Computed values

Task: estimate the DFT-r2SCAN result for Fe4Ir2AlSi in P-4m2.
Answer: Ir spin moment magnitude (with SOC) 0.33 μB and total spin magnetic moment with spin-orbit coupling 10.62 μB per formula unit

Task: estimate the r2SCAN+rVV10 result for K2CdZn2Te4 in C2/m.
Answer: mean atoms-in-molecules (AIM) basin volume for K 22.8 Å3, mean atoms-in-molecules (AIM) basin volume for Cd 20.3 Å3, mean atoms-in-molecules (AIM) basin volume for Zn 16.1 Å3 and mean atoms-in-molecules (AIM) basin volume for Te 45.2 Å3

Task: estimate the r2SCAN+rVV10 result for TlInSnBr4 in Cmcm.
Answer: E_above_hull 123 meV/atom, E_coh 2.80 eV/atom, ρ 4.76 g/cc and formation energy E_f calculated with spin–orbit coupling (SOC) -0.708 eV/atom

Q: What does r2SCAN shifted to the HSE06 gap give for KMgCl2F in P4/mmm?
A: The refractive index extrapolated to infinite wavelength is 1.61, the optical dielectric constant is 2.59, the RI at 589 nm is 1.62, the zero-frequency electronic birefringence Δn(0) is 0.056, the birefringence at 589 nm is 0.060 and the Abbe value is 58.